First-principles data

| crystal | space group | functional | remark | density [g/cm^3] |
|---|---|---|---|---|
| V2CrMn | P4/mmm | DFT (r2SCAN) | - | 6.82 |
| orthorhombic SnCuYTe$_{3}$ | #63 | r2SCAN+rVV10 | - | 6.44 |
| monoclinic C$_{12}$H$_{6}$Br$_{4}$ | #15 | r2SCAN+rVV10 | - | 2.51 |
| orthorhombic Zn$_{8}$Rh$_{2}$Ni | #71 | DFT (r2SCAN) | - | 8.72 |
| rhombohedral ZnAu$_{6}$ | #166 | DFT (r2SCAN) | elastically unstable | 17.3 |
| CeNi2P2 | I4/mmm | DFT (r2SCAN) | - | 7.18 |
| SrIrF5 | C2/c | DFT (r2SCAN) | - | 5.32 |
| tetragonal Ga$_{4}$In$_{3}$AgSr$_{2}$ | #115 | DFT (r2SCAN) | - | 6.27 |